Simulation summary

| Compound | System | Functional | Remark | Mixing energy relative to isostructural Sn₅S₇Se₃ and Ge₅S₇Se₃ sheets [meV per atom] |
|---|---|---|---|---|
| ordered Sn₀.₂Ge₀.₈S₁.₄Se₀.₆ | freestanding sheet | GGA-PBE | doubtful: it includes the strain energy of another functional's geometry | 12.52 |
| ordered Sn₀.₆Ge₀.₄S₁.₄Se₀.₆ | freestanding sheet | GGA-PBEsol | - | 19.84 |
| ordered Sn₀.₄Ge₀.₆S₁.₄Se₀.₆ | freestanding sheet | PET-OMat-S (machine-learned potential) | - | 16.94 |